Task: estimate the PBE+D3(BJ) result for I on the S site in trigonal GeSSe [No. 156] (substitution level 1/9).
Answer: lattice parameter a 3.538 Å, length of lattice vector c 6.060 Å, average bond length at the dopant site (3 nearest neighbors) 2.910 Å and relative variation of the volume per atom 5.363 %